Simulation summary

KLiTe in P4/nmm
functional: r2SCAN, Reuss's bound at 300 K
Reuss bulk modulus at 300 K by r2SCAN: 18.6 GPa